DFT results

Crystal  Space group  Case  Functional  Remark  Defect formation energy [eV]
RbCuCl3  C2/c, monoclinic  V(Cu)[0] (site 1 of 2), 40-atom cell, chemical potentials of the pure elements  HSE06  doubtful: it includes the strain energy of another functional's geometry  3.9
Y3Pt8Cu  P1, triclinic  O(i)[0], 36-atom cell, chemical potentials of the pure elements  r2SCAN  -  -2.9
Ti2RhC  R-3m, rhombohedral  V(C)[0], 28-atom cell, chemical potentials of the pure elements  r2SCAN  -  2.5
VCo5Zn2  I4/mmm, tetragonal  v(Zn)[0], 32-atom cell, chemical potentials of the pure elements  PBEsol  -  2.1
YCuSi  P-6m2, hexagonal  Cu(Y)[0], 36-atom cell, chemical potentials of the pure elements  BEEF-vdW  doubtful: it includes the strain energy of another functional's geometry  3.6
Sr4Fe3IrSi4  P-4m2, tetragonal  V(Si)[0] (next to 4 Fe), 24-atom cell, chemical potentials of the pure elements  r2SCAN  doubtful  1.6
Sn3S4Se2  -  Se(Sn)[0] (next to 5 S and 1 Se) in a sheet, 27-atom cell, chemical potentials of the pure elements  LDA  doubtful: it includes the strain energy of another functional's geometry  2.0
Nb5WC3N3  P3m1  neutral C vacancy (site 1 of 3), 48-atom cell, from the pure elements  PBEsol  -  1.3
Cs2TaBr6  Fm-3m, cubic  V(Cs)[0], 36-atom cell, chemical potentials of the pure elements  HSE06  doubtful: it includes the strain energy of another functional's geometry  2.1
BaAu6Si8  R-3  neutral Ne interstitial, 30-atom cell, from the pure elements  PBEsol  -  2.9
ZrMoAl6  P4/mmm  neutral O interstitial, 32-atom cell, from the pure elements  r2SCAN  -  -1.8
La9ScSn2  P4/mmm  neutral H interstitial, 24-atom cell, from the pure elements  r2SCAN  -  -1.0
Mg3PtPd2Zn3  P-62m, hexagonal  Zn(Pd)[0], 27-atom cell, chemical potentials of the pure elements  MACE-MPA-0 (machine-learned potential)  -  1.1
Sr4SnO6  R-3c, rhombohedral  Sr(i)[0], 44-atom cell, chemical potentials of the pure elements  HSE06  doubtful: it includes the strain energy of another functional's geometry  4.3
HfTi2In  P4/mmm, tetragonal  O(i)[0], 32-atom cell, chemical potentials of the pure elements  OFR2  doubtful: it includes the strain energy of another functional's geometry  -5.4
La2AgAu3Sn4  P-4m2  neutral Sn vacancy (site 1 of 3), 30-atom cell, from the pure elements  PBEsol  -  1.1
B2 W0.5Mo0.5  -  V(Mo)[0], supercell of 32 atoms, under molybdenum-rich conditions  r2SCAN  doubtful  3.6
Ti3TaWC5  R3m, rhombohedral  V(Ti)[0] (site 2 of 3), 40-atom cell, chemical potentials of the pure elements  r2SCAN  doubtful: the cell's symmetry or starting geometry may have kept it from a lower structure  7.5
ordered AuIn0.5Al1.5  P-4m2, tetragonal  Au(In)[0], 24-atom cell, chemical potentials of the pure elements  HSE06  doubtful: it includes the strain energy of another functional's geometry  0.4
CaH2O2  P21/c  neutral O vacancy (4-fold site), 40-atom cell, from the pure elements  HSE06  -  4.0
La3ScO6  R-3  neutral O vacancy (next to 1 Sc), 40-atom cell, from the pure elements  r2SCAN  -  7.0
ZrCoZn4  Pmma, orthorhombic  V(Co)[0], 24-atom cell, chemical potentials of the pure elements  PBEsol  -  0.2
cubic Laves phase ZrMo2  -  V(Zr)[0], supercell of 24 atoms, under zirconium-rich conditions  PBEsol  -  5.7
NaAgF4  I4/mcm, tetragonal  Na(Ag)[0], 24-atom cell, chemical potentials of the pure elements  LDA  doubtful: the cell, or its vacuum, may be too small for this result  0.0